DFT results

formula & system & functional & remark & ε(+2/+1) − E$_{VBM}$ (orthorhombic Hf$_{0.5}$Zr$_{0.5}$O$_2$) [eV] \\
\hline
oxygen vacancy with an added hydrogen atom near the interface of orthorhombic Hf$_{0.5}$Zr$_{0.5}$O$_2$(100) deposited on amorphous SiO$_2$ & within orthorhombic-phase Hf$_{0.5}$Zr$_{0.5}$O$_2$ at a distance of 1.8 Å from interface 1 & TASK & one site in one model; a metastable level in HSE06; the passivant doesn't stay bonded at the defect; includes a wider rearrangement of the stack; its depth differs with its charge; the same calculation in HSE06 missed its lab check & 1.49 \\